compound & space group & method & theoretical bandgap [eV] \\
\hline
monoclinic C$_6$HCl$_2$N$_3$O$_6$ & C2 & PBE0 & 4.67 \\